First-principles data

Calculations on the Mn5Si3-type Zr₅Si₃ (0001) surface with GGA-PBEsol yield a workfunction of 3.4 eV.
With GGA-PBEsol, we obtain for the (123) surface of Ta5Ru6Rh (space group Immm) a surface formation energy of 2.6 J/m2.
Calculations on H in an interstitial position (Hᵢ) in TbAgAl₂ (space group Cmcm, orthorhombic) with r²SCAN (remark: 4f moments left out) yield a binding energy Eb of one inserted H atom of 0.02 eV, a relaxation volume Ω_rel of an interstitial hydrogen atom of 2.5 Å^3 and a change in total cell magnetisation on addition of one hydrogen atom of 0.00 Bohr magnetons.
Calculations on Pb₂SnO₆ (space group C2/c, monoclinic) with r²SCAN yield a computed energy band gap of 0.0 eV.
Calculations on CaRh₂Sn₂ (space group P4/nmm, tetragonal) with r²SCAN yield a bulk modulus K of 106 GPa.
With r²SCAN, we obtain for Zr₃NbC₄ (space group R3̄m, rhombohedral) an elongation ratio of the Wulff shape of 1, a flatness of the crystal's equilibrium form of 1, a mean specific surface energy of the Wulff polyhedron of 1.58 J/m2, a formation energy E_f of 5 nm NPs of -0.735 eV/atom and a Wulff shape sphericity Ψ of 0.81.
With r2SCAN+rVV10, we obtain for Al₂Hf₅N₃ (space group R3̄m, rhombohedral) a net magnetization of 0.0 Bohr magnetons per atom.
With r2SCANh, we obtain for Mg₄Hg₃ZnSi₈P₁₆ (space group I4̄, tetragonal) a computed band gap including spin-orbit coupling of 2.15 eV, a density of 3.74 g/cc and an E_hull (compound itself excluded from the hull) of 6 meV atom⁻¹.